First-principles data

HSE06-D3(BJ)//r2SCAN+rVV10 predicts that the reaction C2H2(g) → C2H2* (addition to dangling bonds; one C atom bonds to each site) at the two atoms of one dimer (bare Si and bare Si) on clean Si(001)-(2×1) (in-plane supercell area 2.36 nm²) (remark: r2SCAN+rVV10 missed its lab check on barriers; a barrierless path may exist) has an activation energy from the adsorbed state of 0.08 eV, an ETS − E(separated reactants) of -0.66 eV and a reverse reaction barrier of 2.40 eV.

ωB97M-V//r2SCAN+rVV10 gives the reaction O-H* + RuCp2 → O-Ru(C5H5)* + CpH (RuCp2 = bis(cyclopentadienyl)ruthenium) on methylated amorphous SiO2 with 2.8 Si-CH3/nm² and 1.4 OH/nm² (model of SiOCH) (in-plane cell area 1.45 nm²) (remark: r2SCAN+rVV10 missed its lab check on barriers; a lower path may exist; one patch of a glass that a learned potential made; the slab may have a lower form) an activation barrier from the adsorbed state of 2.46 eV and an energy of the transition state with respect to the separated reactants of 1.65 eV.

HSE06-D3(BJ)//r2SCAN+rVV10 gives the reaction C5H15N2Si* + H* → CH4 + C4H12N2Si* at a full inhibitor layer of tris(dimethylamino)(methyl)silane (bound by SiMe(NMe2)3 + H* → SiC5H15N2* + C2H7N; 1.8 per nm²) on amorphous Al2O3 with 7.2 OH per nm² (1.11 nm² cell) (remark: r2SCAN+rVV10 missed its lab check on layers' densities and losses; one patch of a glass that a learned potential made; the slab has a lower form) an activation energy Ea of 1.74 eV, a heat of reaction at the DFT energy level (ΔE), to adsorbed products of -0.35 eV, a reaction energy ΔE, products fully separated of -0.13 eV and a ΔE_des (gaseous product) of 0.22 eV.

ωB97M-V//r2SCAN+rVV10 predicts that the reaction O-H* + Hf(NO3)4 → O-Hf(NO3)3* + HNO3 on amorphous TiO2 with 4.1 OH/nm² (in-plane cell area 1.46 nm²) (remark: r2SCAN+rVV10 missed its lab check on barriers; one patch of a glass that a learned potential made) has an activation barrier from the adsorbed state of 0.84 eV and an energy of the transition state with respect to the separated reactants of -1.01 eV.

rev-vdW-DF2//r2SCAN+rVV10 gives the reaction Si (second layer) + Ge (top layer) → Si (top layer) + Ge (second layer) (direct exchange between the top two layers; the two bonded atoms swap places directly, with no adatom or vacancy to help) on clean Ge(001)-(2×1) (in-plane supercell area 2.56 nm²) (remark: not checked against measurements) a barrier height of 1.41 eV and a reverse reaction barrier of 1.07 eV.

r2SCAN+rVV10 predicts that the etch step (*N)2(*NH)Si(NH2) + HF(g) → (*N)2SiF(NH2)···*NH2 (HF adding across the Si-N back bond (to *NH)) on β-Si3N4(0001) surface with 6.0 NH2 and 6.0 NH groups per nm² (1.50 nm² slab cell) (remark: this method missed its lab check on barriers; a higher saddle may lie on the way; the saddle covers only part of the step) has an activation energy from the adsorbed state of 1.31 eV, an ETS − E_separated reactants of 0.52 eV and an Ea,rev of 0.32 eV.

optB88-vdW//r2SCAN+rVV10 predicts that the reaction C3H9Si* + H2O → C3H10Si + OH* at a full inhibitor layer of chlorotrimethylsilane (bound by SiMe3Cl → SiC3H9* + Cl*; 2.0 per nm²) on clean W(110) (in-plane cell area 1.48 nm²) (remark: r2SCAN+rVV10 missed its lab check on layers' densities and losses; includes a rearrangement of the surface; the products lie above the transition state) has an activation barrier from the adsorbed state of 0.43 eV.

rev-vdW-DF2//r2SCAN+rVV10 gives the ligand transfer F* + BBr3 → Br* + BFBr2, which hands Br to a top Hf atom (originally bonded to 5 F and 3 O) on fluorinated monoclinic HfO2(-111), with 18.3 F per nm² (1.31 nm² cell) (remark: r2SCAN+rVV10 missed its lab check on barriers; a lower path may exist; a surface atom is also pulled from its site; the starting site has a lower form; the surface is metastable, as it has a lower form) an activation energy from the adsorbed state of 0.73 eV, an ETS − E_separated reactants of 0.39 eV and an energy barrier of the back reaction from the adsorbed products of 0.66 eV.